wurtzite AlN [P63mc], Zn on Al's site next to interstitial H, charge -1, spin 1/2, about Cs symmetry, nucleus: Al with 4 N at 1.88 to 1.91 Å and 1 H at 1.96 Å, 1.96 Å from the atom with the most spin, mean of 2 alike
functional: DD-PBE0 on HSE06 geometries
remark: this charge is never the stable one
²⁷Al C_Q: -1.95 MHz
spin density integrated over the atom's Voronoi cell: 0.004 electrons